When Cu5In4Sn (Cm) is calculated with PBEsol, the ΔEf is 0.07 eV per atom.